DFT results

## tetragonal BaN$_{2}$Ti (P4/nmm)
SevenNet-0 (machine-learned potential) results
G$_{Hill}$: 43.36 GPa
VRH Young's modulus: 112.8 GPa
C$_{11}$: 173.3 GPa
C$_{12}$: 128.1 GPa
C$_{13}$: 45.93 GPa
C$_{33}$: 118.6 GPa